## Co8NiB2Si4 [#121], neutral point defect V_B, calculated in a cell of 30 atoms
r²SCAN results
DOS within ~0.4 eV of EF: 0.849 states/eV per atom

## Ca3N2 (calcium nitride) [#164], (11-20) facet, 11.5 Å slab
HSE results
electron affinity (EA): 1.78 eV

## LaScAl2(110) slab [#123], 7.5 Å slab
GGA-PBEsol results
DOS within ~0.2 eV of EF: 1.140 states/eV per atom

## HgS [Pmmn], (100) surface, 6.3 Å film
GGA-PBEsol results
electron affinity (EA): 4.85 eV